Crystal	System	Functional	Remark	Result
α-quartz SiO2(0001) with a silanol number of 9.7 OH/nm² (all geminal)	etch step (*O)Si(OH)3 + H3PO4(g) → *OH + Si(OH)3(OPO(OH)2)(g) (H3PO4 breaking the last Si-O back bond; once the site has reacted with 1 H2O), simulation cell of 1.44 nm²	r2SCAN+rVV10	this method missed its lab check on barriers; a barrierless path may exist; a higher saddle may lie on the way	activation barrier relative to the adsorbed reactants 1.40 eV; TS energy relative to isolated reactants 0.18 eV; energy barrier for the back reaction from the adsorbed product complex 1.19 eV; overall Ea (max. rise from any state to a later one, incl. desorption) 1.83 eV
H/Si(111) at a coverage of one H on every top-layer Si atom	etch step (*Si)GeH2(OH) → *SiH + GeH(OH)(g) (GeH(OH) leaving), simulation cell of 1.15 nm²	rev-vdW-DF2//r2SCAN+rVV10	r2SCAN+rVV10 missed its lab check on barriers	ΔE‡ 1.35 eV; energy barrier for the back reaction from the adsorbed product complex 0.43 eV; overall Ea (max. rise from any state to a later one, incl. desorption) 1.35 eV